Calculated properties

- SrGa4 (#139): LDA (remark: doubtful: it includes the strain energy of another functional's geometry) formation energy per atom -0.46 eV per atom
- RuPt (#164): r2SCAN formation energy per atom 0.01 eV per atom
- CsKAuSb (#40): MACE-MPA-0 (machine-learned potential) formation energy per atom -0.50 eV per atom
- Sn7STe6 (#166): SevenNet-0 (machine-learned potential) formation energy per atom -0.33 eV per atom
- HfTa2Mo3C6 (#123): PBEsol formation energy per atom -0.35 eV per atom
- SrMgCu2Zn2 (P-3m1): PBEsol formation energy per atom -0.15 eV per atom
- CoSi2Al6 (#189): PBEsol formation energy per atom -0.19 eV per atom
- Sn2SiGe2 (#160): LDA (remark: doubtful: it includes the strain energy of another functional's geometry) formation energy per atom 0.10 eV per atom
- Au2Al (#189): rev-vdW-DF2 formation energy per atom -0.28 eV per atom; vs experimental value: Au2Al (γ): formation enthalpy -104.7 kJ/mol
- Ba2MgN6C6O6 (#148): MACE-MPA-0 (machine-learned potential) formation energy per atom -1.33 eV per atom
- HfNbAg (#129): optB88-vdW formation energy per atom -0.10 eV per atom
- BaSrLa4Mg2O10 (#97): r²SCAN+D3(BJ)-ATM formation energy per atom -3.34 eV per atom
- Nb2MoZn (P4/mmm): BEEF-vdW formation energy per atom -0.06 eV per atom
- HgCd2Se3 (#9): HSE06 formation energy per atom -0.62 eV per atom
- Ca3ZnO4 (#65): r²SCAN+D3(BJ)-ATM formation energy per atom -2.79 eV per atom
- Sr2RhAg (#123): PBEsol formation energy per atom -0.15 eV per atom
- Ca2ZnAl6 (C2/m): HSE06 formation energy per atom -0.20 eV per atom
- Ca3BPO3 (#194): MACE-MPA-0+D3(BJ) (machine-learned potential) formation energy per atom -2.51 eV per atom
- Pd2AlIn3 (Pn-3m): r2SCAN formation energy per atom -0.46 eV per atom
- Ti4SSe7 (#156): r²SCAN+rVV10 formation energy per atom -1.35 eV per atom
- In2AlP2As (#164): SG4 formation energy per atom -0.12 eV per atom
- Ga4AlN3As2 (#44): HSE06 (remark: doubtful: it includes the strain energy of another functional's geometry) formation energy per atom -0.42 eV per atom
- Li3As (P63/mmc): PET-OMAD-S (machine-learned potential) formation energy per atom -0.71 eV per atom; vs experimental value: formation enthalpy -340 kJ/mol
- SnC7Si4 (#1): r2SCAN formation energy per atom 0.58 eV per atom